Simulation summary

Task: estimate the HSE06 result for the (1 1 0) face of Al3NiRu2 in P4/mmm, #123 (6.3 Å thick film).
Answer: work function 4.85 eV

Task: estimate the HSE06 result for the (0 0 1) face of AsIrTe in P213, #198 (9.2 Å thick film).
Answer: computed min. direct gap 0.801 eV

Task: estimate the r2SCAN result for a neutral ruthenium antisite on the platinum site (Ru_Pt) in Pt2RuSc3 in P4/mmm, #123 (24-atom supercell).
Answer: DOS within ~0.4 eV of EF 0.368 states/eV per atom

Q: What does rVV10 give for a sheet of Ge3S2I2 in C2/m (2 layers) (remark: doubtful: the result may have an error that comes from the set-up or the analysis)?
A: The conduction-band effective mass is 0.20 m0.

Task: estimate the HSE06 result for Cl19Cs8In4Se in I4/mmm, #139 (remark: doubtful: the run may have ended in a false, metastable or unconverged electronic or spin state).
Answer: computed largest Eg near the Fermi energy 2.676 eV and computed HOMO-LUMO energy gap ΔEHL 0.000 eV

Task: estimate the PBEsol result for Y2Ag2Te3Se in P-3m1 (remark: doubtful: the gap is so narrow that the bands may be inverted).
Answer: harmonic average of the effective mass of holes over crystal directions 0.179 m0

Q: What does HSE06 give for the (0 0 1) face of B2NbNi in Pnma, #62 (4.1 Å thick film) (remark: doubtful: it includes the strain energy of another functional's geometry)?
A: The surface formation energy is 3.09 J m⁻².

Q: What does LDA give for Hf3N4U in Pm-3m, #221?
A: The DOS within ~0.4 eV of EF is 0.528 states/eV per atom, the VRH shear modulus G is 173.1 GPa, the E_VRH is 433.5 GPa, the highest phonon frequency at q = 0 for the cell used in the calculation is 522.9 1/cm, the mixing energy relative to UN and HfN in the Fm-3m structure is -13.03 meV atom⁻¹ and the ν_VRH is 0.252.